Calculated properties

crystal; symmetry; system; functional; result
stannite ZnCu2SiTe4; -; biaxially strained by +1.5% in the (110) plane; PBEsol; mean atomic volume 26.4 A^3/atom
Ni3Sb4; C2/m; at 7.5 GPa; LDA; theoretical E_gap 0.00 eV